Calculated properties

Q: What does MS-PBEl give for Pt7PdGe3Si5 (Pm)?
A: The density of states within about 0.4 eV of the Fermi level is 0.263 states/eV per atom.

Q: What does HSEsol+SOC give for antimony replacing tungsten (Sb_W) (10-fold site) in NbWS₃Te (#25) (substitution level 1/4)?
A: The density of states within about 0.4 eV of the Fermi level is 0.272 states/eV per atom.